1. initially bare diamond(100), with symmetric dimers (2×1), after adsorbing 7.9 H per nm², 1.01 nm² cell: r2SCAN+rVV10 (remark: from a provisional projection; r2SCAN+rVV10's magnetism here may be an artefact) ICOHP_avg,before of retained C–C back bonds for surface C that ends up bonded to 1 added H -12.84 eV, back-bond strength as mean ICOHP after modification, intact C–C bonds of surface C bonded to 1 added H -10.17 eV
2. 4H-SiC(0001), with one OH on each top Si atom, after replacing 1.0 OH per nm² by F, 0.98 nm² cell: r2SCAN+rVV10 (remark: from a provisional projection; on the hexagonally stacked one of this polytype's two terraces; the starting surface has a lower form) initial-state average ICOHP of the back bonds to C left unbroken, for surface Si that gains 1 added F neighbors -7.24 eV, post-modification mean ICOHP of surviving back bonds to C at surface Si bonded to 1 added F -7.42 eV